We ran r2SCAN meta-GGA on rhombohedral Ca3Ni7Al2 (No. 166) and found that its zz component of the Al electric-field-gradient tensor in its principal axis system is -2.80 ×10²¹ V/m², its EFG asymmetry parameter η at the Al site is 0.00, its magnitude of the Al quadrupole coupling constant is 9.91 MHz and its highest pure quadrupole resonance frequency of aluminum is 2.97 MHz.
We ran r2SCAN meta-GGA on cubic Al3Ge (No. 221) and found that its zz component of the Al electric-field-gradient tensor in its principal axis system is -0.95 ×10²¹ V/m², its EFG asymmetry parameter η at the Al site is 0.00, its magnitude of the Al quadrupole coupling constant is 3.37 MHz, its highest pure quadrupole resonance frequency of aluminum is 1.01 MHz and its zz component of the Ge electric-field-gradient tensor in its principal axis system is 0.00 ×10²¹ V/m².
We ran r2SCAN meta-GGA on hexagonal Ti3Rh2Ga3 (No. 189) and found that its zz component of the Ga electric-field-gradient tensor in its principal axis system is -6.74 ×10²¹ V/m², its EFG asymmetry parameter η at the Ga site is 0.29, its magnitude of the Ga quadrupole coupling constant is 27.9 MHz and its highest pure quadrupole resonance frequency of gallium is 14.1 MHz.
We ran r2SCAN meta-GGA on monoclinic Hf2TiSe4 (No. 12) and found that its zz component of the Hf electric-field-gradient tensor in its principal axis system is -12.0 ×10²¹ V/m², its EFG asymmetry parameter η at the Hf site is 0.09, its magnitude of the Hf quadrupole coupling constant is 977 MHz, its highest pure quadrupole resonance frequency of hafnium is 209 MHz, its zz component of the Ti electric-field-gradient tensor in its principal axis system is -2.57 ×10²¹ V/m² and its EFG asymmetry parameter η at the Ti site is 0.75.
We ran r2SCAN meta-GGA on tetragonal BaMg2Zr2O7 (No. 139) and found that its zz component of the Ba electric-field-gradient tensor in its principal axis system is -3.97 ×10²¹ V/m², its EFG asymmetry parameter η at the Ba site is 0.00, its magnitude of the Ba quadrupole coupling constant is 22.7 MHz, its highest pure quadrupole resonance frequency of barium is 11.3 MHz, its zz component of the Mg electric-field-gradient tensor in its principal axis system is 1.10 ×10²¹ V/m² and its EFG asymmetry parameter η at the Mg site is 0.00.
When monoclinic TiP4 (No. 15) is calculated with r2SCAN meta-GGA, the zz component of the Ti electric-field-gradient tensor in its principal axis system is 2.15 ×10²¹ V/m², the EFG asymmetry parameter η at the Ti site is 0.29, the magnitude of the Ti quadrupole coupling constant is 12.8 MHz and the highest pure quadrupole resonance frequency of titanium is 2.73 MHz.
We ran r2SCAN meta-GGA on tetragonal MnPt6Cu (No. 123) and found that its zz component of the Mn electric-field-gradient tensor in its principal axis system is -0.33 ×10²¹ V/m², its EFG asymmetry parameter η at the Mn site is 0.00, its magnitude of the Mn quadrupole coupling constant is 2.65 MHz, its highest pure quadrupole resonance frequency of manganese is 0.794 MHz, its zz component of the Cu electric-field-gradient tensor in its principal axis system is 0.39 ×10²¹ V/m² and its EFG asymmetry parameter η at the Cu site is 0.00.
When Fe3Sb(PO4)6 (R3) is calculated with r²SCAN+U, the zz component of the Sb electric-field-gradient tensor in its principal axis system is -0.18 ×10²¹ V/m², the EFG asymmetry parameter η at the Sb site is 0.00, the magnitude of the Sb quadrupole coupling constant is 2.39 MHz and the highest pure quadrupole resonance frequency of antimony is 0.717 MHz.
We ran r2SCAN meta-GGA on tetragonal La2MgGaN (No. 123) and found that its zz component of the N electric-field-gradient tensor in its principal axis system is 4.00 ×10²¹ V/m², its EFG asymmetry parameter η at the N site is 0.00, its magnitude of the N quadrupole coupling constant is 1.98 MHz and its highest pure quadrupole resonance frequency of nitrogen is 1.48 MHz.
When Ca3Sn2S7 (Pbam) is calculated with r2SCAN meta-GGA, the zz component of the Sn electric-field-gradient tensor in its principal axis system is -7.90 ×10²¹ V/m² and the EFG asymmetry parameter η at the Sn site is 0.51.
We ran r²SCAN+rVV10 on trigonal ScThI6 (No. 162) and found that its zz component of the Sc electric-field-gradient tensor in its principal axis system is -3.68 ×10²¹ V/m², its EFG asymmetry parameter η at the Sc site is 0.00, its magnitude of the Sc quadrupole coupling constant is 19.6 MHz, its highest pure quadrupole resonance frequency of scandium is 4.20 MHz, its zz component of the Th electric-field-gradient tensor in its principal axis system is -18.7 ×10²¹ V/m² and its EFG asymmetry parameter η at the Th site is 0.00.
When SrPd9Al2 (I41/amd) is calculated with r2SCAN meta-GGA, the zz component of the Sr electric-field-gradient tensor in its principal axis system is -0.69 ×10²¹ V/m², the EFG asymmetry parameter η at the Sr site is 0.00, the magnitude of the Sr quadrupole coupling constant is 5.07 MHz, the highest pure quadrupole resonance frequency of strontium is 0.846 MHz, the zz component of the Al electric-field-gradient tensor in its principal axis system is 1.79 ×10²¹ V/m² and the EFG asymmetry parameter η at the Al site is 0.22.